Simulation summary

Q: What does DFT (r2SCAN) give for thorium monosilicide (ThSi) (#225)?
A: The net magnetic moment μ is 0.00 μ_B/atom.

Task: estimate the r²SCAN+rVV10 result for HfCs2Te3 (#12).
Answer: net magnetic moment μ 0.00 μ_B/atom